DFT results

C migration by the interstitial mechanism in rutile GeO2 (space group P42/mnm) (path: the lowest for long-range travel, charge +2) was studied in DFT (r2SCAN) (remark: not checked against measurements), where its diffusion barrier at -1.5% volume change under isotropic (hydrostatic) strain equals 3.184 eV, its diffusion barrier at +1.5% volume change under isotropic (hydrostatic) strain equals 3.128 eV, its migration energy at -2% biaxial strain in the (001) plane equals 3.086 eV, its migration energy at +2% biaxial strain in the (001) plane equals 3.135 eV, its lowest migration barrier over all orientations with uniaxial stress along [100] giving -1% strain equals 3.204 eV and its lowest migration barrier over all orientations with uniaxial stress along [100] giving +1% strain equals 3.211 eV.
The etch step CHF3(g) → CF2 (near the surface, with no covalent bond to it) + F (on 1 Al) + H (on 1 N) (CHF3 breaking its C-F bond) on adsorbate-free AlN(10-10) (periodic slab with a lateral area of 0.93 nm²) was studied in r2SCAN+rVV10 (remark: charges from the smooth valence density), where its net Bader charge on the atoms originating from the gas at the transition state equals -0.19 e and its Σq_Bader (gas-derived atoms, products adsorbed) equals -0.41 e.
The reaction Ru(tmm)(CO)3 → Ru(tmm)(CO)2* + CO* (Ru(tmm)(CO)3 = tricarbonyl(trimethylenemethane)ruthenium) at a full inhibitor layer of 3-hexyne (bound by hexyne → C6H9* + ½ H2; 3.3 per nm²) on Mo(110) (clean surface) (A = 1.54 nm², P = 10 Pa) was studied in transition-state theory on optB88-vdW//r2SCAN+rVV10 (remark: not checked against measurements; from a constrained structure, not a true saddle; with estimated vibrations), where its Arrhenius parameter E_a for the rate constant from the adsorbed state at 250 °C equals 1.72 eV, its lg(k/s⁻¹) for the reaction starting from the adsorbed state, 250 °C equals -5.8, its log10 k_r (reverse reaction, k_r in s⁻¹) at 250 °C equals -4.0 and its decadic logarithm of the reaction probability per incident molecule at 250 °C equals -18.4.
Within rev-vdW-DF2, the dissociation step *Ir(CH2CHCH2)(CO)2 → *Ir(CH2CHCH2)(CO) + *CO on the (211) facet of Ir (remark: this method puts whole depositions too far uphill) is found to have a ΔE of reaction with adsorbates at infinite separation of -0.65 eV.
Within hybrid DFT (HSE06), interstitial H near the interface of SiO2 on Si(111) (5.3 Å into the amorphous SiO2 from interface 2, bonded to 1 O at charge +1, bonded to 1 Si at charge -1, Fermi level at the VBM of Si, against H2 molecules) (remark: one site in one model; not checked against measurements) is found to have a formation energy, charge state +1 of 0.89 eV, a formation energy, charge state 0 of 2.40 eV and a formation energy, charge state -1 of 3.13 eV.
a single Ru adatom on TiN(111) with 1 ML of O occupying the sites of the next N layer (no chemical reaction with the support) was studied in DFT-PBEsol (remark: the same calculation in r2SCAN+rVV10 missed its lab check; an idealized termination), where its adsorption energy relative to the isolated gas-phase atom (positive = exothermic) equals 3.71 eV.
Within HSE06 ΔSCF on r2SCAN geometries, an In atom (with a share of the trapped electrons; neighbours O at 2.09, 2.23, 2.31 and 2.59 Å; nearest metal Zn at 2.50 Å; 4.33 Å from the defect) at interstitial H (charge -1; as a hydroxyl; nearest metals Ga at 2.5 Å, Zn at 2.6 Å, Ga at 2.6 Å, In at 2.8 Å and Ga at 3.0 Å) in a-InGaZnO4 obtained at a quenching rate of 270 K ps⁻¹ (remark: not checked against measurements; a learned potential made the glass; metals trap two of the electrons, and in HSE06 such forms are almost never as stable as charge +1; includes a lasting rearrangement of the glass; without the cell's charged background, about 0.2 eV higher per unit of positive charge) is found to have an indium 3d core-level binding energy minus its mean value in the film without defects of -0.47 eV.
the bond scission of adsorbed SiF3 that gives SiF2* and F* on ruthenium (0001) was studied in optB88-vdW//rev-vdW-DF2 (remark: the same calculation in rev-vdW-DF2 missed its lab check), where its reaction barrier measured from the adsorbed reactant equals 1.12 eV.
Within ωB97M-V//ωB97X-D3(BJ), the gas-phase reaction SnBr3I⁻ → SnBr2I⁻ + Br (remark: not checked against measurements) is found to have a dissociation energy D_0 of 1.53 eV.
Within transition-state theory on HSE06-D3(BJ)//r2SCAN+rVV10, the reaction [C4H9S]* + MoO2Cl2 → Cl* + [C4H9S]MoO2Cl at a full inhibitor layer of butanethiol (bound by BuSH + OH* → C4H9S* + H2O; 4.1 per nm²), less one molecule per cell, on amorphous MoO3 with 4.1 OH/nm² (model of the native oxide on Mo) (A = 1.46 nm², P = 10 Pa) (remark: not checked against measurements; from a constrained structure, not a true saddle; one patch of a glass that a learned potential made; with estimated vibrations) is found to have a lg(k/s⁻¹) for the reaction starting from the adsorbed state, 400 °C of 2.3.
Interstitial H in ZrC (space group Fm-3m) (most stable site, H next to 1 C) was studied in DFT (r2SCAN), where its closest H-C contact equals 1.14 angstrom and its H offset from the nearest ideal C position equals 1.08 angstrom.
Within HSE06 on r2SCAN geometries, an O atom (bonded to 3 In and 1 Ga; to 2 In and 1 Ga without the defect; 3.92 Å from the defect) at an O vacancy (charge +2; the missing O was bonded to 2 In and 1 Ga; nearest metals In at 2.1 Å, In at 2.4 Å, Ga at 2.6 Å, Ga at 3.6 Å and In at 3.7 Å) in a-InGaO (In:Ga = 1:1) (remark: such values missed their lab check; a learned potential made the glass; includes a lasting rearrangement of the glass) is found to have a ¹⁷O QCC (C_Q) of -1.81 MHz.